First-principles data

Cs2PtICl3 (Amm2) was studied in HSE, where its calculated band-gap energy equals 2.9 eV.

99Ru Mössbauer spectroscopy of CaLaY₂Ru (P4/mmm) was studied in r²SCAN, where its Ru Mössbauer isomer shift with respect to ruthenium metal equals 0.44 mm/s, its electric quadrupole interaction parameter eQV_zz for ruthenium equals 0.09 mm/s, its Vzz at the Ru nucleus equals 1.15 ×10²¹ V/m² and its asymmetry parameter of the electric field gradient at Ru equals 0.00.

Within r2SCAN+rVV10, 119Sn Mössbauer spectroscopy of La₄SnAs₂Se (P2/m) is found to have a δIS (Sn, rel. to CaSnO₃ or SnO₂) of 2.08 mm/s, a quadrupole splitting (QS) at the Sn site of -0.55 mm/s, a Vzz at the Sn nucleus of 6.62 ×10²¹ V/m² and an asymmetry parameter of the electric field gradient at Sn of 0.19.

HoCuAl (P-62m) was studied in r²SCAN (remark: metallic, and in good metals electrons carry most of the heat), where its ratio of bulk to shear moduli (K/G) equals 2.01, its compressional wave velocity equals 4.47 km/s, its transverse wave speed cT equals 2.45 km/s, its Debye velocity equals 2.73 km/s, its Debye temp. equals 307 K and its minimum lattice thermal conductivity κ_min equals 0.74 W m⁻¹ K⁻¹.

193Ir Mössbauer spectroscopy of Zr₂Ni₃Ir₃ (Pmmm) was studied in r²SCAN, where its ⟨δ⟩ relative to Ir metal equals 0.96 mm/s.

Within r2SCAN+rVV10, Na3SmEr2Te6 (C2/m) is found to have a distance between the nearest erbium and tellurium atoms of 3.06 Å, a distance between the nearest samarium and tellurium atoms of 3.12 Å and a distance between the nearest sodium and tellurium atoms of 3.17 Å.

HfPd4Au4 (I4/mmm) was studied in r²SCAN, where its single-crystal elastic constant C11 equals 227 GPa, its single-crystal elastic constant C12 equals 120 GPa, its single-crystal elastic constant C13 equals 151 GPa, its single-crystal elastic constant C33 equals 225 GPa, its single-crystal elastic constant C44 equals 75.5 GPa and its single-crystal elastic constant C66 equals 40.7 GPa.

Within r2SCAN+rVV10, C₁₂H₁₂F₈I₂N₂ (P2₁/c) is found to have an average C Bader charge of 0.59 e, an average H Bader charge of 0.04 e, an average N Bader charge of -1.34 e, an average I Bader charge of 0.23 e and an average F Bader charge of -0.67 e.